compound, case, method, remark, result
low-cristobalite SiO2(101) carrying 4.9 single silanol (≡Si–OH) sites per nm², "etch step (*O)3SiF + HF(g) + MeOH(g) → (*O)2SiF2 + *OH + CH3OH(g) (HF breaking the Si-O back bond, with MeOH as the proton's relay), supercell cross-section 1.63 nm²", transition-state theory on r2SCAN+rVV10, this method missed its lab check on barriers; the products lie above the transition state, log10 of the elementary-step rate constant in s⁻¹ from the adsorbed state at T = 25 °C -12.1; log10 of the elementary-step rate constant in s⁻¹ from the adsorbed state at T = 250 °C -1.8; log10 of the elementary-step rate constant in s⁻¹ from the adsorbed state at T = 600 °C 3.7
adsorbate-free monoclinic HfO2(-111), "reaction ZrCl4 → ZrCl3* + Cl* (dissociative adsorption), periodic surface cell, 1.31 nm²", transition-state theory on HSE06-D3(BJ)//r2SCAN+rVV10, r2SCAN+rVV10 missed its lab check on barriers, log10 k_ads→TS (k in s⁻¹) at 100 °C 6.4; log10 k_ads→TS (k in s⁻¹) at 200 °C 7.8; log10 k_ads→TS (k in s⁻¹) at 300 °C 8.6; log10 k_ads→TS (k in s⁻¹) at 400 °C 9.3
"Si(100)-(2×1):H, one H per surface dimer atom", "reaction Si-H* + HfCl4 → Si-HfCl3* + HCl (ligand exchange on a hydrogen-ended surface), periodic surface cell, 1.18 nm²", transition-state theory on rev-vdW-DF2//r2SCAN+rVV10, not checked against measurements; the products lie above the transition state, log10 k_ads→TS (k in s⁻¹) at 300 °C -0.8; log10 k_ads→TS (k in s⁻¹) at 400 °C 1.3
β-Si3N4(0001) with mixed NH2 (6.0 per nm²) and NH (6.0 per nm²) termination, "reaction N-H* + Ta(NtBu)(NEt2)3 → N-Ta(NtBu)(NEt2)2* + HNEt2 (first ligand exchange), periodic surface cell, 1.50 nm²", transition-state theory on HSE06-D3(BJ)//r2SCAN+rVV10, r2SCAN+rVV10 missed its lab check on barriers, log10 k_ads→TS (k in s⁻¹) at 100 °C -5.0; log10 k_ads→TS (k in s⁻¹) at 200 °C -1.3; log10 k_ads→TS (k in s⁻¹) at 300 °C 1.1; log10 k_ads→TS (k in s⁻¹) at 400 °C 2.9
otherwise clean Si0.5Ge0.5(001)-(2×1) coherently strained to Si (−2.0% strain), "reaction SiH2Cl* → SiHCl* + H* (decomposition of an adsorbed fragment; the group's H moves to a surface Si atom that is two bonds from its site, and its Si atom bonds to a surface Ge atom that is two bonds from its site) at the two atoms of one dimer (Si-SiH2Cl and Si-Cl), periodic surface cell, 2.36 nm²", transition-state theory on rev-vdW-DF2//r2SCAN+rVV10, "r2SCAN+rVV10 missed its lab check on barriers; a state with two lone dangling bonds may have a lower, spin-polarized form; one random arrangement of the alloy; the saddle may be that of another motion", log10 of the rate constant in s⁻¹ at 400 °C 8.0; log10 of the rate constant in s⁻¹ at 600 °C 9.0; log10 of the rate constant in s⁻¹ at 800 °C 9.6; log10 of the rate constant in s⁻¹ at 1000 °C 10.1
"(0001)-oriented α-Al2O3 with a hydroxylated surface, 15.3 bridge-bonded OH per nm²", "reaction O-H* + SiH2(NEt2)2 → O-SiH2(NEt2)* + HNEt2 (first ligand exchange), periodic surface cell, 1.37 nm²", transition-state theory on HSE06-D3(BJ)//r2SCAN+rVV10, r2SCAN+rVV10 missed its lab check on barriers, log10 k_ads→TS (k in s⁻¹) at 100 °C 5.5; log10 k_ads→TS (k in s⁻¹) at 200 °C 6.9; log10 k_ads→TS (k in s⁻¹) at 300 °C 7.8; log10 k_ads→TS (k in s⁻¹) at 400 °C 8.4
"4H-SiC(0001), with one H on each top Si atom", "reaction Si-H* + Si2Cl6 → Si-Si(SiCl3)Cl2* + HCl (ligand exchange on a hydrogen-ended surface; SiCl3 = trichlorosilyl), 0.98 nm² cell", transition-state theory on r2SCAN+rVV10, not checked against measurements; on the hexagonally stacked one of this polytype's two terraces, "log10 surface reaction rate constant (s⁻¹, from the adsorbed state, 300 °C) -17.4; log10 surface reaction rate constant (s⁻¹, from the adsorbed state, 400 °C) -12.9"
otherwise H-saturated Si(001)(2×1), "reaction Ge2H6(g) → GeH3* + GeH3* (dissociative adsorption; GeH3 goes to the Si atom and GeH3 to the P atom) at the two atoms of one dimer (bare Si and bare P), periodic surface cell, 2.36 nm²", transition-state theory on rev-vdW-DF2//r2SCAN+rVV10, r2SCAN+rVV10 missed its lab check on barriers, log10 k_ads→TS (k in s⁻¹) at 800 °C 10.2; log10 k_ads→TS (k in s⁻¹) at 1000 °C 10.6
Ru(0001) with 4.0×10¹⁴ cm⁻² F adsorbed on the terrace, "etch step *RuO2F + *F → RuO2F2(g) (the Ru is an adatom, and takes F from the terrace), 1.01 nm^2 surface supercell", transition-state theory on rev-vdW-DF2//r2SCAN+rVV10, not checked against measurements; a higher saddle may lie on the way; a structure isn't fully relaxed; the path was followed in a higher electronic state; the products lie above the transition state, log10 of the rate constant for crossing the barrier (in s⁻¹) at 25 °C 0.5; log10 of the rate constant for crossing the barrier (in s⁻¹) at 250 °C 6.1; log10 of the rate constant for crossing the barrier (in s⁻¹) at 600 °C 9.1
pristine Rh(111) surface, "reaction WCl5 → WCl4* + Cl* (dissociative adsorption), periodic surface cell, 0.99 nm²", transition-state theory on r2SCAN+rVV10, this method missed its lab check on barriers; r2SCAN+rVV10's magnetism here may be an artefact, log10 k_ads→TS (k in s⁻¹) at 100 °C 10.5; log10 k_ads→TS (k in s⁻¹) at 200 °C 11.0; log10 k_ads→TS (k in s⁻¹) at 300 °C 11.3; log10 k_ads→TS (k in s⁻¹) at 400 °C 11.5
Pt(111) with 0.9×10¹⁴ cm⁻² F adsorbed on the terrace, "etch step *PtF2 + *F → PtF3(g) (the Pt is an adatom, and takes F from the terrace), 1.07 nm^2 surface supercell", transition-state theory on RPBE//r2SCAN+rVV10, not checked against measurements; its electronic state is in doubt; the products lie above the transition state, log10 of the rate constant for crossing the barrier (in s⁻¹) at 25 °C 1.8; log10 of the rate constant for crossing the barrier (in s⁻¹) at 250 °C 6.5; log10 of the rate constant for crossing the barrier (in s⁻¹) at 600 °C 9.0
"hydroxylated rutile SnO2(110) (4.7 terminal OH nm⁻², 4.7 bridging OH nm⁻²)", "reaction OH* + CF3COOH → O2CCF3* + H2O (surface group's replacement), periodic surface cell, 1.29 nm²", transition-state theory on rev-vdW-DF2//r2SCAN+rVV10, not checked against measurements; sensitive to the slab's thickness, log10 k_ads→TS (k in s⁻¹) at 300 °C 4.0; log10 k_ads→TS (k in s⁻¹) at 400 °C 5.2
"GaN(0001)-(2×2)-Ga_ad, clean surface", "reaction GaCl3(g) → GaCl2* + Cl* (dissociative adsorption; GaCl2 goes to the Ga adatom and Cl to the Ga rest atom) at an adatom and the nearest rest atom (bare Ga and bare Ga), periodic surface cell, 1.05 nm²", transition-state theory on HSE06-D3(BJ)//r2SCAN+rVV10, r2SCAN+rVV10 missed its lab check on barriers; the saddle may be that of another motion, log10 k_ads→TS (k in s⁻¹) at 700 °C 9.9; log10 k_ads→TS (k in s⁻¹) at 900 °C 10.4; log10 k_ads→TS (k in s⁻¹) at 1100 °C 10.7